Calculated properties

We ran r²SCAN+rVV10 on the etch step *HfF5 + *O + HF(g) + HF(g) → *HfF5-F + *O-H + HF(g) (HF splitting its H-F bond over HfF5 and O, with a second HF as the proton's relay) on F-covered monoclinic HfO<sub>2</sub>(-111), 18.3 F atoms/nm² (surface area of 1.31 nm² per cell) (remark: the surface is metastable, as it has a lower form) and found that its zero-point vibrational energy correction to the coadsorption energy of both reactants before reaction is 0.16 eV. We ran r²SCAN+rVV10 on the etch step (*O)3Ti(OH) + HF(g) + H2O(g) → (*O)3TiF + H2O(g) + H2O(g) (HF replacing OH, with H2O as the proton's relay; Ti in place of the reacting Si atom) on α-cristobalite SiO<sub>2</sub>(101) slab terminated by 4.9 single Si–OH groups per nm² of surface (simulation cell of 1.63 nm²) (remark: a lower adsorbed state, with the proton already passed, may exist) and found that its E<sub>coads</sub>(with ZPE) − E<sub>coads</sub>(without ZPE) for both molecules before reaction is 0.18 eV. We ran r²SCAN+rVV10 on the etch step (*Ge)2Si(OH)2 + H2O(g) + H2O(g) → (*Ge)Si(OH)3 + *GeH + H2O(g) (H2O breaking the Si-Ge back bond, with a second H2O as the proton's relay; once the site has reacted with 1 H2O) on Si<sub>0.5</sub>Ge<sub>0.5</sub>(100)-(2×1):H (one H per dimer atom) (at the Si atom initially bonded to two O (1.64, 1.65 Å) and two Ge (2.38, 2.39 Å), 2.38 Å bond cleaved, 1.22 nm² surface cell) (remark: one random arrangement of the alloy) and found that its E<sub>coads</sub>(with ZPE) − E<sub>coads</sub>(without ZPE) for both molecules before reaction is 0.21 eV and its zero-point vibrational energy (ZPVE) correction to the reaction energy, with reactants and products at infinite separation is 0.01 eV. We ran r²SCAN+rVV10 on the etch step *InF4 + *O + HF(g) + HF(g) → *InF4-F + *O-H + HF(g) (HF splitting its H-F bond over InF4 and O, with a second HF as the proton's relay) on fluorinated bixbyite In2O3(111), with 10.1 F per nm² (1.78 nm² cell) (remark: other bonds change too; the surface has many forms, and lower ones may exist) and found that its zero-point vibrational energy correction to the coadsorption energy of both reactants before reaction is 0.09 eV. When the etch step (*Si)2(*SiH)SiH + H2O(g) + NH3(g) → (*Si)2(*SiH)Si(OH) + H2(g) + NH3(g) (H2O replacing H, with NH3 as the proton's relay) on (2×1) Si(100) with H on every dimer atom, one each (surface area of 1.18 nm² per cell) is calculated with r²SCAN+rVV10, the zero-point vibrational energy correction to the coadsorption energy of both reactants before reaction is 0.15 eV and the ZPE(separated products) − ZPE(separated reactants) is -0.14 eV. We ran r²SCAN+rVV10 on the etch step *GaCl2 + *N + HF(g) + H2O(g) → *GaCl2-F + *N-H + H2O(g) (HF splitting its H-F bond over GaCl2 and N, with H2O as the proton's relay) on GaN(0001), with three Cl for every four top Ga atoms (surface area of 1.05 nm² per cell) (remark: other bonds change too; the polar slab has an unscreened field) and found that its zero-point vibrational energy correction to the coadsorption energy of both reactants before reaction is 0.17 eV. When the etch step (*Ge)2(*GeCl)GeCl + H2O(g) + H2O(g) → (*Ge)2(*GeCl)Ge(OH) + HCl(g) + H2O(g) (H2O replacing Cl, with a second H2O as the proton's relay) on Ge(100)-(2×1), with one Cl on each dimer atom (1.28 nm² cell) is calculated with r²SCAN+rVV10, the E<sub>coads</sub>(with ZPE) − E<sub>coads</sub>(without ZPE) for both molecules before reaction is 0.15 eV and the zero-point vibrational energy (ZPVE) correction to the reaction energy, with reactants and products at infinite separation is -0.06 eV. When the etch step (*N)3Si(NH2) + HF(g) + H2O(g) → (*N)3SiF + H2O(g) + NH3(g) (HF replacing NH2, with H2O as the proton's relay) on amorphous Si<sub>3</sub>N<sub>4</sub> slab bearing 4.3 NH<sub>2</sub> and 4.3 NH per square nanometer of surface (Si center with Si-N distances of 1.73, 1.73, 1.79 and 1.79 Å before reaction, 1.73 Å bond cleaved, 1.16 nm² simulation cell) is calculated with r²SCAN+rVV10 (remark: one patch of a glass that a learned potential made; one site of one small amorphous model; the surface is metastable, as it has a lower form), the E<sub>coads</sub>(with ZPE) − E<sub>coads</sub>(without ZPE) for both molecules before reaction is 0.19 eV. We ran r²SCAN+rVV10 on the etch step *Ga + *OH + HF(g) + H2O(g) → *Ga-F + H2O(g) + H2O(g) (HF turning OH into H2O, with H2O as the proton's relay, with its F going to Ga) on a-InGaZnO<sub>4</sub>, surface OH number density = 6.9 per nm² (surface area of 1.16 nm² per cell) (remark: one patch of a glass that a learned potential made; the surface is metastable, as it has a lower form) and found that its zero-point vibrational energy correction to the coadsorption energy of both reactants before reaction is 0.17 eV and its ZPE(separated products) − ZPE(separated reactants) is 0.00 eV.